At the r2SCAN level, an O atom (bonded to 1 In, 1 Ga and 1 Zn; 2.55 Å from the defect) at interstitial H (charge -1; as H on metal; nearest metals Zn at 1.6 Å, Ga at 1.9 Å, Zn at 2.7 Å, Zn at 3.0 Å and Zn at 3.6 Å) in InGaZnO4 with an amorphous structure (remark: such values missed their lab check; a learned potential made the glass; usually not the lowest form at this charge) shows an electric quadrupole coupling constant C_Q of the O-17 nucleus of 4.50 MHz and a quadrupolar asymmetry parameter ηQ of 0.35.
At the rev-vdW-DF2//r2SCAN+rVV10 level, tetraisopropoxohafnium adsorbed on a full inhibitor layer of (dimethylamino)trimethylsilane (bound by SiMe3(NMe2) + H* → SiC3H9* + C2H7N; 2.8 per nm²) on amorphous SiO2 with 4.1 OH per nm² (1.45 nm² cell) (remark: not checked against measurements; one patch of a glass that a learned potential made; the slab has a lower form) shows an adsorption energy for molecular (undissociated) adsorption, negative if favourable of -0.77 eV.
At the rev-vdW-DF2 level, NH* dissociation into H* and N* on Ru(0001) with 5.9 preadsorbed NH per nm² (slab cell with a surface area of 1.02 nm²) (remark: not checked against measurements) shows a ΔE_rxn (species adsorbed separately) of -0.13 eV.
At the r2SCAN molecular dynamics level, the Si PKA in cubic Si (space group No. 227) (E_PKA = 35.7 eV, one run, T = 0 K, 144 atoms, CN = 4 (Si), initial velocity along [-1 -0.52 -0.09], 43° off the PKA→bonded neighbor vector, impact parameter b = 1.2 Å to Si 3.7 Å ahead) shows a time to peak potential energy of 71.7 fs, a distance between the recoiling atom and its original site at the time of maximum PE of 3.38 Å and a d_min(Si–Si) reached in the cell of 1.51 Å.
At the r2SCAN-D4//ωB97X-D3(BJ) level, gaseous LaH (name: lanthanum monohydride) (remark: not checked against measurements) shows an IE_ad of 5.63 eV, a VEA of 0.67 eV, an electron affinity (adiabatic) of 0.69 eV and a vertical detachment energy (VDE) of the anion of 0.74 eV.
According to rev-vdW-DF2, NiAl(110) slab with Al/Ni termination and a CH3O adsorbate layer (slab cell with a surface area of 0.94 nm²) (remark: not checked against measurements) has an adlayer energy of formation normalized per adsorbate, 1.1 adsorbates per nm², reference gases CH4, H2O and H2 of 0.21 eV, an adlayer energy of formation normalized per adsorbate, 3.2 adsorbates per nm², reference gases CH4, H2O and H2 of 0.18 eV, an adlayer energy of formation normalized per adsorbate, 4.3 adsorbates per nm², reference gases CH4, H2O and H2 of 0.15 eV, an adlayer energy of formation normalized per adsorbate, 5.3 adsorbates per nm², reference gases CH4, H2O and H2 of 0.20 eV, an adlayer energy of formation normalized per adsorbate, 6.4 adsorbates per nm², reference gases CH4, H2O and H2 of 0.22 eV and an adlayer energy of formation normalized per adsorbate, 7.5 adsorbates per nm², reference gases CH4, H2O and H2 of 0.24 eV.
According to rev-vdW-DF2 on r2SCAN+rVV10 geometries, Nb adatom on free-standing single-layer hexagonal BN with a four-atom vacancy (one N plus its three nearest neighbours) whose 6 rim atoms are singly H-terminated (remark: not checked against measurements; a trap on the path costs more to leave; assumes that the spin changes freely) has a penetration barrier through the sheet from the landing site of 0.70 eV.
At the optB88-vdW//r2SCAN+rVV10 level, the reaction O-H* + Mo(C6H6)2 → O-Mo(C6H6)(C6H6·H)* on a-HfO2 (6.7 OH/nm²) (in-plane cell area 1.19 nm²) (remark: not checked against measurements; a structure isn't fully relaxed; one patch of a glass that a learned potential made) shows a reaction energy with the products still adsorbed, referenced to the separated reactants of -0.29 eV.